Calculated properties

| crystal | case | method | remark | result |
|---|---|---|---|---|
| magnesium-doped HfO2 in the polar Pca2_1 phase, Mg on 6.25% of cation sites with compensating V_O on 3.12% of O sites | (001) film at 0% biaxial strain, one quasi-random Hf30Mg2O62 cell, single domain, axis 1 the long one and 3 along the polarization as counted from fluorite | DFT (LDA) | not checked against measurements | e33 piezoelectric coefficient -0.90 C/m²; e31 piezoelectric coefficient -0.48 C/m²; e32 piezoelectric coefficient -1.02 C/m²; e15 piezoelectric coefficient 0.08 C/m²; e24 piezoelectric coefficient 0.75 C/m² |
| wurtzite Al0.75Sc0.25N with As on 8.33% of the anion sites | stress-free, one quasi-random Al36Sc12N44As4 cell, single domain | DFT-HSE06 | not checked against measurements | e33 piezoelectric coefficient 2.22 C/m²; e31 piezoelectric coefficient -0.57 C/m²; e15 piezoelectric coefficient -0.21 C/m²; effective thin-film piezoelectric coefficient e31,f -1.57 C/m² |
| Al0.75Sc0.25N (wurtzite), La content 8.33% of cation sites | (0001) film at +2% biaxial strain, one quasi-random Al32Sc12La4N48 cell, single domain | DFT-r2SCAN | not checked against measurements | e33 piezoelectric coefficient 2.68 C/m²; e31 piezoelectric coefficient -0.57 C/m²; e15 piezoelectric coefficient -0.28 C/m²; effective thin-film piezoelectric coefficient e31,f -2.10 C/m² |
| wurtzite AlN with Ca on 12.5% of the cation sites and Zr on 12.5% of the cation sites | stress-free, one quasi-random Al36Ca6Zr6N48 cell, single domain | DFT (LDA) | not checked against measurements | e33 piezoelectric coefficient 2.26 C/m²; e31 piezoelectric coefficient -0.75 C/m²; e15 piezoelectric coefficient -0.33 C/m²; effective thin-film piezoelectric coefficient e31,f -1.99 C/m² |
| erbium-doped HfO2 in the polar Pca2_1 phase, Er on 12.5% of cation sites with compensating V_O on 3.12% of O sites | stress-free, one quasi-random Hf28Er4O62 cell, single domain, axis 1 the long one and 3 along the polarization as counted from fluorite | DFT (LDA) | not checked against measurements | e33 piezoelectric coefficient -0.77 C/m²; e31 piezoelectric coefficient 0.31 C/m²; e32 piezoelectric coefficient -0.97 C/m²; e15 piezoelectric coefficient 0.33 C/m²; e24 piezoelectric coefficient 0.80 C/m² |
| wurtzite GaN co-doped with Zn (25% of cation sites) and Nb (12.5% of cation sites) | stress-free, one quasi-random Ga30Zn12Nb6N48 cell, single domain | DFT (LDA) | not checked against measurements | e33 piezoelectric coefficient 1.20 C/m²; e31 piezoelectric coefficient -0.44 C/m²; e15 piezoelectric coefficient -0.24 C/m²; effective thin-film piezoelectric coefficient e31,f -0.89 C/m² |
| wurtzite AlN co-doped with Li (4.17% of cation sites) and Ta (4.17% of cation sites) | stress-free, one quasi-random Al44Li2Ta2N48 cell, single domain | DFT-r2SCAN | not checked against measurements | e33 piezoelectric coefficient 1.70 C/m²; e31 piezoelectric coefficient -0.59 C/m²; e15 piezoelectric coefficient -0.28 C/m²; effective thin-film piezoelectric coefficient e31,f -1.14 C/m² |
| wurtzite-type GaN containing Ge at 12.5% of cation sites and charge-balancing cation vacancies at 4.17% of cation sites | stress-free, one quasi-random Ga40Ge6N48 cell, single domain | DFT (LDA) | not checked against measurements | e33 piezoelectric coefficient 0.85 C/m²; e31 piezoelectric coefficient -0.42 C/m²; e15 piezoelectric coefficient -0.32 C/m²; effective thin-film piezoelectric coefficient e31,f -0.62 C/m² |
| wurtzite ZnO with Sr on 4.17% of the cation sites | stress-free, one quasi-random Zn46Sr2O48 cell, single domain | r2SCAN+rVV10 | not checked against measurements | e33 piezoelectric coefficient 1.36 C/m²; e31 piezoelectric coefficient -0.65 C/m²; e15 piezoelectric coefficient -0.53 C/m²; effective thin-film piezoelectric coefficient e31,f -1.41 C/m² |
| wurtzite Al0.75Sc0.25N co-doped with Ca (4.17% of cation sites) and Zr (4.17% of cation sites) | stress-free, one quasi-random Al32Sc12Zr2Ca2N48 cell, single domain | DFT (LDA) | not checked against measurements | e33 piezoelectric coefficient 2.59 C/m²; e31 piezoelectric coefficient -0.79 C/m²; e15 piezoelectric coefficient -0.33 C/m²; effective thin-film piezoelectric coefficient e31,f -2.49 C/m² |
| wurtzite GaN with Sr on 25% of the cation sites and Hf on 25% of the cation sites | stress-free, one quasi-random Ga24Sr12Hf12N48 cell, single domain | DFT-r2SCAN | not checked against measurements | e33 piezoelectric coefficient 1.51 C/m²; e31 piezoelectric coefficient -0.41 C/m²; e15 piezoelectric coefficient -0.26 C/m²; effective thin-film piezoelectric coefficient e31,f -1.27 C/m² |
| wurtzite GaN with Ca on 16.7% of the cation sites and Hf on 16.7% of the cation sites | (0001) film at -2% biaxial strain, one quasi-random Ga32Ca8Hf8N48 cell, single domain | r2SCAN+rVV10 | not checked against measurements | e33 piezoelectric coefficient 0.88 C/m²; e31 piezoelectric coefficient -0.70 C/m²; e15 piezoelectric coefficient -0.45 C/m²; effective thin-film piezoelectric coefficient e31,f -1.10 C/m² |